Simulation summary

formula  case  theory  remark  ω_max of H (harmonic) [cm⁻¹]  H Bader charge [e]
interstitial H in amorphous InGaZnO4  charge -1, with H bonded to Zn at 1.63 Å, Zn at 1.68 Å, and 2.54 Å from the nearest O  r²SCAN  a learned potential made the glass; this method's wavenumbers just missed their lab check  1743  -0.44
an O vacancy holding one H in amorphous In-Ga-Zn oxide (In:Ga:Zn = 4:2:3)  charge +1, with H bonded to Ga at 1.63 Å, In at 2.00 Å, and 2.80 Å from the nearest O  r²SCAN  a learned potential made the glass; this method's wavenumbers just missed their lab check  1703  -0.45